Simulation summary

Crystal  Space group  Functional  Result
Ga2Zn9Sr3  Immm  r2SCAN  imaginary part of the dielectric constant due to interband transitions at 3 eV 9.4; imaginary part of the dielectric constant due to interband transitions at 5 eV 4.5
Mo2SbS2  P21/m  r2SCAN  imaginary part of the dielectric constant due to interband transitions at 0.5 eV 9.5; imaginary part of the dielectric constant due to interband transitions at 0.75 eV 11; imaginary part of the dielectric constant due to interband transitions at 1 eV 9.1; imaginary part of the dielectric constant due to interband transitions at 1.25 eV 9.8; imaginary part of the dielectric constant due to interband transitions at 1.5 eV 7.7; imaginary part of the dielectric constant due to interband transitions at 2 eV 9.5
zirconium nickel tin  P63mc  r2SCAN  imaginary part of the dielectric constant due to interband transitions at 3 eV 17; imaginary part of the dielectric constant due to interband transitions at 5 eV 13
Al2Ga2Mg7  C2/m  r2SCAN  imaginary part of the dielectric constant due to interband transitions at 0.5 eV 141; imaginary part of the dielectric constant due to interband transitions at 0.75 eV 101; imaginary part of the dielectric constant due to interband transitions at 1 eV 79; imaginary part of the dielectric constant due to interband transitions at 1.25 eV 61; imaginary part of the dielectric constant due to interband transitions at 1.5 eV 45; imaginary part of the dielectric constant due to interband transitions at 2 eV 21
Y2Ru3Ge  R-3m  r2SCAN  imaginary part of the dielectric constant due to interband transitions at 3 eV 13; imaginary part of the dielectric constant due to interband transitions at 5 eV 8.5
EuAcS2  P4/mmm  r2SCAN+rVV10  imaginary part of the dielectric constant due to interband transitions at 0.5 eV 21; imaginary part of the dielectric constant due to interband transitions at 0.75 eV 15; imaginary part of the dielectric constant due to interband transitions at 1 eV 9.1; imaginary part of the dielectric constant due to interband transitions at 1.25 eV 5.2; imaginary part of the dielectric constant due to interband transitions at 1.5 eV 2.9; imaginary part of the dielectric constant due to interband transitions at 2 eV 1.4
Y3NS2  Immm  r2SCAN  imaginary part of the dielectric constant due to interband transitions at 0.5 eV 16; imaginary part of the dielectric constant due to interband transitions at 0.75 eV 5.2; imaginary part of the dielectric constant due to interband transitions at 1 eV 3.8; imaginary part of the dielectric constant due to interband transitions at 1.25 eV 8.0; imaginary part of the dielectric constant due to interband transitions at 1.5 eV 4.1; imaginary part of the dielectric constant due to interband transitions at 2 eV 2.6
YFe3Ge2  P63/mmc  r2SCAN  imaginary part of the dielectric constant due to interband transitions at 3 eV 11; imaginary part of the dielectric constant due to interband transitions at 5 eV 8.5
ErOs2Si2  I4/mmm  r2SCAN  imaginary part of the dielectric constant due to interband transitions at 3 eV 11; imaginary part of the dielectric constant due to interband transitions at 5 eV 10
La3Cu2Zn  Cmmm  r2SCAN  imaginary part of the dielectric constant due to interband transitions at 3 eV 8.7; imaginary part of the dielectric constant due to interband transitions at 5 eV 6.7
Pt3Y2La2  I213  r2SCAN  imaginary part of the dielectric constant due to interband transitions at 3 eV 5.9; imaginary part of the dielectric constant due to interband transitions at 5 eV 8.4
VTiAs  Pnma  r2SCAN  imaginary part of the dielectric constant due to interband transitions at 0.5 eV 76; imaginary part of the dielectric constant due to interband transitions at 0.75 eV 51; imaginary part of the dielectric constant due to interband transitions at 1 eV 36; imaginary part of the dielectric constant due to interband transitions at 1.25 eV 31; imaginary part of the dielectric constant due to interband transitions at 1.5 eV 28; imaginary part of the dielectric constant due to interband transitions at 2 eV 22
BiGa5In5  P-6m2  r2SCAN  imaginary part of the dielectric constant due to interband transitions at 0.5 eV 149; imaginary part of the dielectric constant due to interband transitions at 0.75 eV 98; imaginary part of the dielectric constant due to interband transitions at 1 eV 91; imaginary part of the dielectric constant due to interband transitions at 1.25 eV 65; imaginary part of the dielectric constant due to interband transitions at 1.5 eV 54; imaginary part of the dielectric constant due to interband transitions at 2 eV 27
NbTiGe2As2  P4mm  r2SCAN  imaginary part of the dielectric constant due to interband transitions at 3 eV 28; imaginary part of the dielectric constant due to interband transitions at 5 eV 16
La4CuAu3  Pmm2  r2SCAN  imaginary part of the dielectric constant due to interband transitions at 3 eV 6.4; imaginary part of the dielectric constant due to interband transitions at 5 eV 5.6
ZnCuTi  P-6m2  r2SCAN  imaginary part of the dielectric constant due to interband transitions at 0.5 eV 50; imaginary part of the dielectric constant due to interband transitions at 0.75 eV 45; imaginary part of the dielectric constant due to interband transitions at 1 eV 39; imaginary part of the dielectric constant due to interband transitions at 1.25 eV 44; imaginary part of the dielectric constant due to interband transitions at 1.5 eV 41; imaginary part of the dielectric constant due to interband transitions at 2 eV 20